Formula & Space group & Case & Method & Electron affinity [eV] \\
\hline
MnFeF₅ & C2/c & (112̄) surface, outermost layer 2 F, subsurface F, from the bulk band edges & HSE06 & 5.05 \\
Li3PS4 & Pmn21 & (100) surface, ending in Li over S, from the bulk band edges & r2SCAN & 3.17 \\